crystal; space group; system; method; result
B8 aluminium arsenide; -; Cu atom occupying an Al lattice site (CuAl), 8.33% Cu substitution; TASK; density of states within about 0.4 eV of the Fermi energy 0.270 states/eV per atom
monoclinic BiLaLi2Se4; P2/m; -; SG4; "calculated widest band gap in the vicinity of the Fermi level 1.315 eV; calculated gap between the highest occupied and lowest unoccupied levels 1.315 eV"